Computed values

Task: estimate the r2SCAN-L result for Si5C [Cm].
Answer: density of states within about 0.4 eV of the Fermi level 0.045 states/eV per atom

Task: estimate the r2SCAN+D3(BJ)-ATM result for sulfur substituting for selenium (SSe) (site 4 of 6) in ordered PtSe1.2Te0.8 [P3m1] (1 in 18).
Answer: density of states within about 0.4 eV of the Fermi level 0.301 states/eV per atom

Task: estimate the AM05 result for boron substituting for nitrogen (BN) (next to 3 Hf and 3 Zr) in HfZrNbN2 (hafnium zirconium niobium nitride) [R3m] (12.5% B).
Answer: density of states within about 0.4 eV of the Fermi level 0.386 states/eV per atom

Task: estimate the HSE result for Sn substituting for Fe in Fe3Ge [Pm-3m] (16.7% Sn).
Answer: density of states within about 0.4 eV of the Fermi level 0.277 states/eV per atom, spin polarisation near the Fermi level -22.53 %, net spin moment of the cell 11.96 μB and largest spin moment on one atom 3.022 μB

Q: What does TASK give for UReB4 [Cmmm]?
A: The density of states within about 0.4 eV of the Fermi level is 0.587 states/eV per atom.

Task: estimate the GGA-PBEsol result for a neutral ruthenium-site vacancy (VRu) in Sc-Ru-Ir compound Sc4RuIr3 [I4/mmm] (32-atom cell).
Answer: density of states within about 0.4 eV of the Fermi level 0.344 states/eV per atom

Q: What does r²SCAN give for nickel substituting for ruthenium (NiRu) (site 4 of 6) in Mo-Ru compound MoRu5 [P-6m2] (10% Ni)?
A: The density of states within about 0.4 eV of the Fermi level is 0.931 states/eV per atom.

Q: What does r²SCAN give for a neutral indium self-interstitial (In_i) in Au-Ag-In-Sn compound Au7AgIn6Sn2 [Pmm2] (32-atom cell)?
A: The density of states within about 0.4 eV of the Fermi level is 0.311 states/eV per atom.

Q: What does MS-PBEl give for ordered Ta0.5Nb0.5As0.125P0.875 [Cm]?
A: The density of states within about 0.4 eV of the Fermi level is 0.195 states/eV per atom.

Task: estimate the HSE result for tin substituting for magnesium (SnMg) (next to 3 Ni and 5 Rh) in Mg-Rh-Ni compound Mg4Rh3Ni [R-3m] (1 in 16).
Answer: density of states within about 0.4 eV of the Fermi level 0.332 states/eV per atom

Task: estimate the r2SCAN+rVV10 result for silver substituting for indium (AgIn) in Zr-Rh-Ni-In compound ZrRhNiIn [F-43m] (1 in 8).
Answer: density of states within about 0.4 eV of the Fermi level 0.726 states/eV per atom

Q: What does vdW-DF3-opt2 give for Y2BiO2 (yttrium bismuth oxide) [I4/mmm]?
A: The density of states within about 0.4 eV of the Fermi level is 0.129 states/eV per atom.

Task: estimate the MS-B86bl result for Au substituting for Sn in Cu3Sn [P63/mmc] (25% Au).
Answer: density of states within about 0.4 eV of the Fermi level 0.290 states/eV per atom

Q: What does HISS give for cobalt substituting for silicon (CoSi) in nickel monosilicide [Pmmn] (25% Co)?
A: The density of states within about 0.4 eV of the Fermi level is 0.339 states/eV per atom.

Q: What does GGA-PBEsol give for Pu2Ir3Rh3B4 (plutonium iridium rhodium boride) [P6/mmm]?
A: The density of states within about 0.4 eV of the Fermi level is 1.061 states/eV per atom, the spin polarisation near the Fermi level is 74.47 % and the largest spin moment on one atom is 4.827 μB.

Q: What does GGA-PBEsol give for the Ca-Rh-Ir-Sn compound Ca2RhIr3Sn4 [P-4m2]?
A: The density of states within about 0.4 eV of the Fermi level is 0.490 states/eV per atom.

Q: What does HSE give for the Zr-Pd-Bi compound ZrPd6Bi [P4/mmm]?
A: The density of states within about 0.4 eV of the Fermi level is 0.322 states/eV per atom.

Q: What does r²SCAN give for Bi incorporated on the Ir sublattice in NiAs-type IrSn (x_Bi = 16.7%)?
A: The density of states within about 0.4 eV of the Fermi level is 0.468 states/eV per atom.

Q: What does DFT-LDA give for Mn5Si3-type Zr5Si3?
A: The density of states within about 0.4 eV of the Fermi level is 0.551 states/eV per atom.

Q: What does MGGAC give for Ti substituting for Ta (site 2 of 4) in Ta7Mo [P2/m] (1 in 28)?
A: The density of states within about 0.4 eV of the Fermi level is 1.112 states/eV per atom.

Task: estimate the MS-PBEl result for a neutral gallium-site vacancy (VGa) in PdGaO2 (palladium gallium oxide) [P63/mmc] (32-atom cell).
Answer: density of states within about 0.4 eV of the Fermi level 0.436 states/eV per atom

Q: What does HSEsol give for a neutral gold-site vacancy (VAu) (site 4 of 4) in Ba2Au5As3 (barium gold arsenide) [P-4m2] (30-atom cell)?
A: The density of states within about 0.4 eV of the Fermi level is 0.221 states/eV per atom.

Task: estimate the WC result for Sn substituting for As (12-fold site) in Ca2Mg5As3N2 [I4/mmm] (1 in 12).
Answer: density of states within about 0.4 eV of the Fermi level 0.304 states/eV per atom

Q: What does r²SCAN give for Pt substituting for Au in AuNiSb [F-43m] (1 in 8)?
A: The density of states within about 0.4 eV of the Fermi level is 0.542 states/eV per atom.